Simulation summary

[DFT-PBE] In2CdS4 (space group Fd-3m), using the MgIn2S4 cell parameters: harmonic mean of the directional hole effective masses = 0.906 m0; vs observed: unstrained In2CdS4 (Fd-3m): hole mass = 0.3 m_e
[DFT-PBEsol] cubic perovskite CsGeCl3: harmonic mean of the directional hole effective masses = 0.061 m0, G_Hill = 16.76 GPa, VRH-averaged elastic modulus E = 42.69 GPa, c11 = 67.18 GPa, c12 = 13.60 GPa
[DFT-PBE] ordered Sr0.875Ca0.125TiO3 (space group Pm-3m), (111)-plane biaxial strain: -1%: harmonic mean of the directional hole effective masses = 1.194 m0, E(ε) − E(0) = 2.917 meV atom⁻¹, mean biaxial stress (tension positive) = -3.608 GPa
[DFT-PBEsol] ordered Si0.5Ge0.5O2 (space group I41md): harmonic mean of the directional hole effective masses = 1.248 m0
[DFT-PBEsol] Ga5P4As (space group R3m), +1.6% uniaxial strain along [1-100]: harmonic mean of the directional hole effective masses = 0.188 m0, E(ε) − E(0) = 2.153 meV atom⁻¹, uniaxial stress (tension positive) = 2.095 GPa
[DFT-r2SCAN] ordered Hf0.5Zr0.5O2 (space group Pc): harmonic mean of the directional hole effective masses = 1.827 m0
[DFT (LDA)] W3MoS4Se4 (space group Pm), -1.5% uniaxial strain along [010]: harmonic mean of the directional hole effective masses = 0.825 m0
[DFT-PBEsol] ordered In0.25Al0.5Ga0.25P0.25As0.75 (space group Pm), (001)-plane biaxial strain: +1% (remark: doubtful): harmonic mean of the directional hole effective masses = 0.159 m0
[DFT-PBEsol] AlScCu2O4 (space group C2/m), using the Cu2InAlO4 cell parameters (remark: doubtful): harmonic mean of the directional hole effective masses = 1.482 m0
[DFT-PBEsol] SnS2, two-dimensional crystal: harmonic mean of the directional hole effective masses = 0.461 m0, average in-plane Young's modulus of the sheet = 70.20 N/m
[DFT-PBE] ordered RbTa0.5Nb0.5O3 (space group P4/mmm) (remark: doubtful): harmonic mean of the directional hole effective masses = 1.488 m0
[revTPSS] SnGeTiSiO8 (space group I-4m2), at p = 10 GPa: harmonic mean of the directional hole effective masses = 5.999 m0
[SCAN] ordered In0.5Al0.5Sb (space group P-4m2): harmonic mean of the directional hole effective masses = 0.097 m0
[DFT-PBE] α-MgH2 (space group P42/mnm), at p = 4 GPa: harmonic mean of the directional hole effective masses = 0.978 m0
[DFT (LDA)] ordered AlP0.375As0.625 (space group Pm), ε_[001] = -1.2%, uniaxial: harmonic mean of the directional hole effective masses = 0.275 m0, E(ε) − E(0) = 1.320 meV atom⁻¹, uniaxial stress (tension positive) = -1.645 GPa
[DFT (LDA)] Cd3Ga2SiO8 (space group Cm) (remark: doubtful): harmonic mean of the directional hole effective masses = 2.006 m0
[DFT (LDA)] ordered KSn0.5Ge0.5Cl3 (space group Pm) (remark: doubtful): harmonic mean of the directional hole effective masses = 1.066 m0
[BLYP] α-B6O, ε_[1-100] = +1.6%, uniaxial (remark: doubtful): harmonic mean of the directional hole effective masses = 0.562 m0
[DFT-PBEsol] ordered In0.5Al0.5P (space group P-4m2), ε_[001] = -2%, uniaxial: harmonic mean of the directional hole effective masses = 0.251 m0, E(ε) − E(0) = 1.835 meV atom⁻¹, uniaxial stress (tension positive) = -1.252 GPa
[DFT (LDA)] rutile GeO2, shear strain of +3% between the [110] and [001] directions: harmonic mean of the directional hole effective masses = 1.297 m0, E(ε) − E(0) = 4.004 meV atom⁻¹, shearing stress = 4.712 GPa
[DFT (LDA)] MgSiV2O8 (space group Amm2) (remark: doubtful): harmonic mean of the directional hole effective masses = 1.718 m0
[DFT-PBE] Tl2Ga2SeTe3 (space group Cmcm): harmonic mean of the directional hole effective masses = 0.537 m0, total-energy difference E − E(ordered Fmm2) = -1.228 meV atom⁻¹
[DFT-PBE] Cd2B2O5 (space group P-1), (010)-plane biaxial strain: +1% (remark: doubtful): harmonic mean of the directional hole effective masses = 3.988 m0
[DFT-PBEsol] ScTeCl, two-dimensional crystal, uniaxial ε = -2% along the shortest lattice translation: harmonic mean of the directional hole effective masses = 1.396 m0, E(ε) − E(0) = 0.692 meV atom⁻¹, uniaxial stress (tension positive) = -0.236 N/m
[DFT-PBEsol] ordered AgTa0.5Nb0.5O3 (space group R3): harmonic mean of the directional hole effective masses = 1.760 m0
[DFT-PBEsol] ordered Ge0.8Si0.2 (space group Imma), (001)-plane biaxial strain: -1.5% (remark: doubtful: the gap is so narrow that the bands may be inverted): harmonic mean of the directional hole effective masses = 0.078 m0
[GFN1-xTB (tight binding)] 4H-SiC (space group P63mc), (11-20)-plane biaxial strain: +2%: harmonic mean of the directional hole effective masses = 0.985 m0, E(ε) − E(0) = 12.48 meV atom⁻¹, mean biaxial stress (tension positive) = 8.659 GPa; vs observed: unstrained SiC (4H, P63mc): hole mass = 1 m_e (density-of-states)
[r2SCAN+D3(BJ)] HfSn2S6 (space group P-3m1): harmonic mean of the directional hole effective masses = 1.056 m0
[DFT-PBEsol] ordered Si0.5Ge0.5 (space group P21/m): harmonic mean of the directional hole effective masses = 0.143 m0
[DFT-r2SCAN] cubic CsO4Cl (space group F-43m) (remark: doubtful): harmonic mean of the directional hole effective masses = 3.622 m0
[DFT-PBEsol] InScYN3 (space group P3m1), ε_[0001] = -1%, uniaxial (remark: doubtful): harmonic mean of the directional hole effective masses = 0.554 m0
[DFT-r2SCAN] RbOH (space group P21/m): harmonic mean of the directional hole effective masses = 2.027 m0